Computed values

demicheleite-(Cl) (BiSCl) (space group Pnma) (+1% biaxial strain in the (001) plane, other dimensions held) was studied in PBE+D3(BJ), where its directional harmonic mean hole mass ⟨1/mh*⟩⁻¹ equals 0.798 mₑ, its strain energy Es equals 0.843 meV per atom and its mean in-plane stress (negative in compression) equals 0.646 GPa.
Al2NAs (space group P3m1) was studied in PBE+D3(BJ), where its E_f equals -0.52 eV/atom.